Calculated properties

SrAuZn2Sn (Imm2)
functional: r²SCAN
electron-phonon coupling constant λ: 0.596
electrons' mean free path at 300 K: 5.989 nm

MgZnGe (F4̄3m)
functional: PBEsol
remark: doubtful: two programs disagree under PBEsol
electron-phonon coupling constant λ: 0.290

MgAgPdZn (F4̄3m), on the lattice of MgRhPdZn
functional: PBEsol
electron-phonon coupling constant λ: 0.249
electrons' mean free path at 300 K: 20.04 nm

ZrP (Fm3̄m)
functional: r²SCAN
remark: doubtful
electron-phonon coupling constant λ: 0.775
electrons' mean free path at 300 K: 3.613 nm

TaW₂CN₂ (Amm2)
functional: r²SCAN
electron-phonon coupling constant λ: 0.710
electrons' mean free path at 300 K: 4.299 nm

IrRhAl₂ (Fm3̄m)
functional: r²SCAN
electron-phonon coupling constant λ: 0.178
electrons' mean free path at 300 K: 61.28 nm

Mg₂LuAg (F4̄3m), on the lattice of Mg2LaAg
functional: r²SCAN
electron-phonon coupling constant λ: 0.519
electrons' mean free path at 300 K: 6.096 nm

TiZr3Ga2 (Fmm2), on the lattice of HfZr3Ga2
functional: r²SCAN
electron-phonon coupling constant λ: 0.597
electrons' mean free path at 300 K: 2.557 nm

CuAl7 (Fm-3m)
functional: r²SCAN
electron-phonon coupling constant λ: 0.393
electrons' mean free path at 300 K: 14.80 nm

Ti4Mo (C2/m)
functional: r²SCAN
remark: doubtful
electron-phonon coupling constant λ: 0.964
electrons' mean free path at 300 K: 1.379 nm

CaScZn4 (F-43m), on the lattice of CaYZn4
functional: PBEsol
electron-phonon coupling constant λ: 0.417
electrons' mean free path at 300 K: 5.685 nm

WMo₃C₄ (Pmm2)
functional: r²SCAN
electron-phonon coupling constant λ: 0.177
electrons' mean free path at 300 K: 22.19 nm

AlPdNiIn (F-43m)
functional: PBEsol
remark: doubtful: two programs disagree under PBEsol
electron-phonon coupling constant λ: 0.634

BaCuSn (Imm2), on the lattice of BaAgSn
functional: PBEsol
remark: doubtful
electron-phonon coupling constant λ: 0.287
electrons' mean free path at 300 K: 10.15 nm

W₂Ru₂CN (Pm)
functional: r²SCAN
electron-phonon coupling constant λ: 0.510
electrons' mean free path at 300 K: 3.218 nm

TiGeSi (F222)
functional: r²SCAN
electron-phonon coupling constant λ: 0.337
electrons' mean free path at 300 K: 10.58 nm

C54 TiSi₂ (Fddd), +1.2% uniaxial strain along [001]
functional: PBEsol
electron-phonon coupling constant λ: 0.271
electrons' mean free path at 300 K: 11.96 nm

YPt (Pm3̄m)
functional: r²SCAN
remark: doubtful: two programs disagree under PBEsol
electron-phonon coupling constant λ: 0.408

Al₂Cu (C2/c)
functional: r²SCAN
electron-phonon coupling constant λ: 0.385
electrons' mean free path at 300 K: 13.53 nm

fcc Cu, +5.4% shear strain between [001] and [110]
functional: r²SCAN
electron-phonon coupling constant λ: 0.129
electrons' mean free path at 300 K: 39.96 nm
expt.: unstrained Cu (Fm-3m): electron–phonon coupling constant = 0.13 (average over Fermi surface)

V₂CGe (P6₃/mmc), +3.38% shear strain between [1-100] and [11-20]
functional: r²SCAN
electron-phonon coupling constant λ: 0.455
electrons' mean free path at 300 K: 4.793 nm

PdCu₄Sn (F4̄3m)
functional: r²SCAN
electron-phonon coupling constant λ: 0.610
electrons' mean free path at 300 K: 4.944 nm

Y₆Al₂O (Fm3̄m)
functional: r²SCAN
electron-phonon coupling constant λ: 0.558
electrons' mean free path at 300 K: 3.250 nm

Sr₂Al₃ (Fdd2), on the lattice of Ca2Al3
functional: r²SCAN
electron-phonon coupling constant λ: 0.668
electrons' mean free path at 300 K: 2.710 nm

RuSi (Pnma)
functional: PBEsol
electron-phonon coupling constant λ: 0.374
electrons' mean free path at 300 K: 4.206 nm

Ti2Zr2N3 (C2/m)
functional: r²SCAN
electron-phonon coupling constant λ: 0.351
electrons' mean free path at 300 K: 6.676 nm

Ti₂Hf₂CN₃ (Imm2)
functional: r²SCAN
electron-phonon coupling constant λ: 0.584
electrons' mean free path at 300 K: 4.730 nm

IrGa2 (Fm-3m)
functional: r²SCAN
electron-phonon coupling constant λ: 0.753
electrons' mean free path at 300 K: 7.199 nm

La₃AlO (Pm3̄m)
functional: PBEsol
electron-phonon coupling constant λ: 0.298
electrons' mean free path at 300 K: 8.361 nm

TaIr (Cmcm)
functional: r²SCAN
electron-phonon coupling constant λ: 0.616
electrons' mean free path at 300 K: 6.838 nm

Pt₃In (Cmmm)
functional: r²SCAN
electron-phonon coupling constant λ: 0.238
electrons' mean free path at 300 K: 11.09 nm

MoVW2 (F-43m)
functional: PBEsol
electron-phonon coupling constant λ: 0.211
electrons' mean free path at 300 K: 20.23 nm